{"compound": "EuB6", "space_group": "Pm-3m", "method": "r²SCAN", "isotropic Poisson's ratio": 0.206, "stiffness matrix element C11 [GPa]": 456, "stiffness matrix element C12 [GPa]": 10.2, "stiffness matrix element C13 [GPa]": 10.2, "stiffness matrix element C33 [GPa]": 456, "stiffness matrix element C44 [GPa]": 72.8, "measured": "C11 415 GPa (single crystal, 200 K, ultrasonic), C12 42 GPa (single crystal, 200 K, ultrasonic), C44 60 GPa (single crystal, 200 K, ultrasonic)"}
{"compound": "chalcopyrite CuGaS2", "method": "r²SCAN", "isotropic Poisson's ratio": 0.302, "stiffness matrix element C11 [GPa]": 118, "stiffness matrix element C12 [GPa]": 69.5, "stiffness matrix element C13 [GPa]": 70.9, "stiffness matrix element C33 [GPa]": 121, "stiffness matrix element C44 [GPa]": 54.5}
{"compound": "monoclinic As2Te3", "method": "r²SCAN", "isotropic Poisson's ratio": 0.217, "stiffness matrix element C11 [GPa]": 24.0, "stiffness matrix element C12 [GPa]": 5.4, "stiffness matrix element C13 [GPa]": 4.1, "stiffness matrix element C33 [GPa]": 32.9, "stiffness matrix element C44 [GPa]": 27.2}
{"compound": "half-Heusler ZrCoSb", "space_group": "F-43m", "method": "r²SCAN", "isotropic Poisson's ratio": 0.253, "stiffness matrix element C12 [GPa]": 72.2, "stiffness matrix element C13 [GPa]": 72.2, "stiffness matrix element C44 [GPa]": 72.9, "stiffness matrix element C66 [GPa]": 72.9}